1. SnSiSe4 in P2: TPSS (remark: doubtful: it includes the strain energy of another functional's geometry) heat of formation -0.32 eV atom⁻¹